Simulation summary

At the hybrid DFT (HSE06) level, N at the Se position paired with a vacancy of Se across the layer in a free-standing 2H-WSe2 monolayer shows a thermodynamically stable charge state with the Fermi level at mid-gap of 0.00 e, a q_max (stable charge states) of 1 e and a q_min (stable charge states) of -1 e.
At the DFT (r2SCAN) level, an O atom (bonded to 2 Hf at 1.96 to 2.03 Å with an angle of 112°; 4.9 Å into the amorphous HfO2 from the electrode's outer plane) in a stack of pair of Ru(0001) electrodes separated by amorphous HfO2 (remark: one small model of the interface; the stack has a lower, rebuilt form) shows a Bader atomic charge Q_B(O) in the electronic ground state of -1.27 e and an on-site electron population difference, core-hole state minus ground state, in bands within ~1 eV of E_F of 0.00.
At the DFT (r2SCAN) level, Ag on Zn's site at the I1 stacking fault on (0001) in ZnO in P63mc (charge -1) shows a silver Bader net charge at the nearest site to the fault plane of 0.55 e, a d_min(Ag–X) at the site nearest the fault plane, X = any neighboring atom of 2.28 Å, a silver Bader net charge away from the fault (bulk-like site) of 0.55 e and a nearest-neighbor distance of Ag far from the fault of 2.282 Å.
At the r2SCAN+rVV10 level, wurtzite-type AlN with gadolinium substituted on 8.33% of the cation sites ((0001) film, in-plane biaxial strain +2%, a single quasi-random Al44Gd4N48 configuration) (remark: not checked against measurements) shows a √(C_33^D/ρ) of 9.31 km/s.